Simulation summary

Ruddlesden-Popper Ba4Ti3O10, stress-free / DFT-PBEsol (remark: not checked against measurements) / ΔEf relative to 3 perovskite BaTiO3 + 1 rocksalt BaO -397.0 meV per formula unit